Computed values

[HSE06] triclinic NaHF5B in P-1: calculated smallest valence-to-conduction band separation at the same k-point = 10.37 eV
[r2SCAN+U] monoclinic Fe2As2O7 in C2: largest site-resolved magnetic moment = 3.51 μB, net magnetization = 0.00 T, magnetic energy difference ΔE = E_other − EFM (lowest-energy other order) = -9 meV per magnetic atom